Calculated properties

Calculations on a neutral Y vacancy (V_Y) (site 3 of 3) in ordered Y₃Sc₀.₅Al₀.₅N₄ (R3̄m) (relative to the pure elements, supercell of 48 atoms) with TM (remark: doubtful: it includes the strain energy of another functional's geometry) yield a formation enthalpy of 8.52 eV.